BaZnO2(10-10) (P3_121) on top of HfSe2(0001) (P-3m1) by r2SCAN+rVV10 => work of interfacial separation 0.378 J/m², closest atomic contact across the interface 2.62 Å, potential step due to the interface dipole 0.0724 eV
Cmcm HfSi2(021) on Cmc21 BaMgF4(010) by r2SCAN+rVV10 (remark: this method failed a lab check: work of separation) => work of interfacial separation 0.310 J/m²
LaSe(100) (Fm-3m) on top of BaO2(110) (I4/mmm), fit 2 by r2SCAN+rVV10 (remark: this method failed a lab check: work of separation) => work of interfacial separation 3.48 J/m²
ScGe2(010) (Cmcm) on top of BaSiN2(010) (Cmce) by r2SCAN+rVV10 (remark: this method failed a lab check: work of separation) => work of interfacial separation 0.781 J/m²
Ta(110) (Im-3m) on top of Tb2O2Te(102) (I4/mmm), fit 2 by r2SCAN+rVV10 (remark: this method failed a lab check: work of separation) => work of interfacial separation 1.45 J/m²
Ru2B3(10-10) (P6_3/mmc) on top of LaSe(100) (Fm-3m) by r2SCAN+rVV10 => work of interfacial separation 2.23 J/m², closest atomic contact across the interface 2.61 Å, work function difference (Ru2B3 minus LaSe) 2.82 eV
Cu(001)/N-ended tungsten carbide-structured TaN(10−12) stack by r2SCAN+rVV10 => work of separation (WoS) 2.07 J/m², effective work of adhesion min(W_sep, 2γ_metal) 2.07 J/m², equilibrium contact angle 88.5 degrees, separation between the metal and substrate slabs 1.61 Å
WN(10-10) (P-6m2) on top of Ge3N4(10-10) (P31c) by r2SCAN+rVV10 (remark: this method failed a lab check: work of separation) => work of interfacial separation 1.86 J/m²
Pd2Ge(10-10) (P-62m) on top of Pd2Si(10-10) (P-62m), fit 2 by r2SCAN+rVV10 => work of interfacial separation 4.15 J/m², closest atomic contact across the interface 2.40 Å, work function difference (Pd2Ge minus Pd2Si) -0.0576 eV
I-4 Ni3P(110) on C2/m Zn2V2O7(021) by r2SCAN+rVV10 (remark: this method failed a lab check: work of separation) => work of interfacial separation 0.875 J/m²
NiBr2(0001) (R-3m) on top of V2MoO8(010) (Cmm2) by r2SCAN+rVV10 => work of interfacial separation 0.266 J/m², closest atomic contact across the interface 3.23 Å, potential step due to the interface dipole -0.244 eV
PtCoO2(0001) (R-3m) on top of AgGaTe2(101) (I-42d), fit 2 by r2SCAN+rVV10 (remark: this method failed a lab check: work of separation) => work of interfacial separation 3.19 J/m²
BaTiO3(100) (P4mm) on top of BaSnO3(110) (Pm-3m), fit 3 by r2SCAN+rVV10 => work of interfacial separation 1.35 J/m², closest atomic contact across the interface 1.94 Å, potential step due to the interface dipole 0.342 eV
P42/mnm TaO2(100) on Pnma CaTiO3(001) by r2SCAN+rVV10 (remark: this method failed a lab check: work of separation) => work of interfacial separation 1.77 J/m²
P63/mmc WSe2(0001) on P-4m2 AlGaAs2(112) [zincblende (110)] by r2SCAN+rVV10 => work of interfacial separation 0.259 J/m², closest atomic contact across the interface 3.54 Å, potential step due to the interface dipole -0.0324 eV
Co(0001) (P6_3/mmc) on top of CaCN2(01-12) (R-3m) by r2SCAN+rVV10 (remark: this method failed a lab check: work of separation) => work of interfacial separation 0.887 J/m²